{"compound": "BaSrCa4Ru8Si8", "space_group": "P4mm", "method": "DFT-r2SCAN", "density [g/cm³]": 5.21, "energy above competing phases [meV/atom]": 8, "cohesive energy [eV/atom]": 5.26, "states at Fermi level [per eV per atom]": 0.37}
{"compound": "Li3PaSe4", "space_group": "P2/c", "method": "DFT-r2SCAN", "energy of formation [eV per atom]": -1.53}
{"compound": "NiPd3Ge3As", "space_group": "Pm", "method": "DFT-r2SCAN", "volume [Å³ per atom]": 15.7}
{"compound": "LiSr5GdMg5O12", "space_group": "P-1", "method": "DFT-r2SCAN", "shear modulus [GPa]": 68, "Young's modulus [GPa]": 169}
{"compound": "Bi2S3", "space_group": "R-3m", "method": "r2SCAN+rVV10", "calculated band gap [eV]": 0.98, "experimental value": "Bi2S3 (Pnma): band gap 1.3 eV (298 K)"}
{"compound": "polonium dioxide", "space_group": "Pbca", "method": "DFT-r2SCAN", "shear modulus [GPa]": 43, "Young's modulus [GPa]": 108}
{"compound": "Ta4Ru3Pd2", "space_group": "I4/mmm", "method": "DFT-r2SCAN", "volume [Å³ per atom]": 15.9}
{"compound": "NaPt4CdB2", "space_group": "I-42m", "method": "DFT-r2SCAN", "energy of formation [eV per atom]": -0.37}
{"compound": "BaHf2N3", "space_group": "P63/mmc", "method": "DFT-r2SCAN", "volume [Å³ per atom]": 14.1}
{"compound": "Na2TiO3", "space_group": "Cmc21", "method": "DFT-PBEsol", "shear modulus [GPa]": 19, "Young's modulus [GPa]": 49}
{"compound": "Fe2Ni7", "space_group": "P-31m", "method": "DFT-r2SCAN", "density [g/cm³]": 8.91, "energy above competing phases [meV/atom]": 79, "cohesive energy [eV/atom]": 4.69, "states at Fermi level [per eV per atom]": 0.78}
{"compound": "K10NaLa9H2O18", "space_group": "C2/m", "method": "DFT-r2SCAN", "shear modulus [GPa]": 33, "Young's modulus [GPa]": 84}
{"compound": "TiMo2In2C2", "space_group": "P63/mmc", "method": "DFT-r2SCAN", "energy of formation [eV per atom]": -0.36}
{"compound": "NaBiSn3(PO4)6", "space_group": "R3", "method": "DFT-HSE06", "calculated band gap [eV]": 3.36}
{"compound": "In2BiP", "space_group": "I-42d", "method": "r2SCAN+rVV10", "net moment [μB per atom]": 0.00}
{"compound": "rhodium vanadate", "space_group": "Cmcm", "system": "(010) facet", "method": "r2SCAN+U", "ionization potential [eV]": 6.98}